First-principles data

tetragonal CsTl4InAl4Ge5O20 in P-4, No. 81 by DFT-HSE06 => calculated bandgap 4.77 eV
orthorhombic BaOs2Si2 in Fddd, No. 70 by revTPSS => calculated bandgap 0.00 eV